Computed values

transition state of the gas-phase protolysis Hf(N(CH3)2)4 + CH3CH(CH3)OH → Hf(CH3CH(CH3)O)(N(CH3)2)3 + HN(CH3)2, singlet path
functional: ωB97X-D3(BJ)
bond-breaking Hf···N distance: 2.21 Å
MBO of the breaking Hf–N bond: 0.69
bond-breaking H···O distance: 1.08 Å
MBO of the breaking H–O bond: 0.64
Hf···O separation in the nascent bond: 2.28 Å
Hf–O Mayer bond order (forming bond): 0.42

second transition state in the aqueous cleavage of the Hf-N bond of HfF3-NHHf(OH)3 (a cluster model of the oxidised surface of a nitride of Hf) by H2O2 (keeping its O-O bond), 3 further explicit waters, etchant at 1 mol/L, a path on which the metal first binds the new group; at this point: H transfer
functional: B3LYP-D4/C-PCM
Hf(central)–N(leaving) bond length: 2.304 Å
imaginary frequency (absolute value): 246 cm-1

gaseous Hf(NHtBu)(OMe)3⁺, doublet, cation of: (tert-butylamido)trimethoxohafnium
functional: ωB97X-D3(BJ)
interatomic distance d(Hf-N): 2.261 Å
center-to-ligand Hf-O separation: 1.902 Å
N-Hf-O bond angle (min.): 102 degrees
largest N–Hf–O bond angle: 106 degrees
O-Hf-O bond angle (min.): 114 degrees
widest O–Hf–O angle: 115 degrees

the gas-phase reaction HfCpCl3 + Si(NH2)(OSiH3)3 → Hf(NHSi(OSiH3)3)CpCl2 + HCl, second reactant: a molecular model of an amino group on oxide; surface modeled: silicon oxynitride
functional: ωB97X-D3(BJ)
remark: the new group bends back onto the metal, which a surface may not allow
r(Hf–N) for the bond formed in the first product: 2.08 Å
Mayer bond order of the new Hf-N bond in the first product: 0.95
partial atomic charge (Hirshfeld) on Hf in product 1: 0.59 e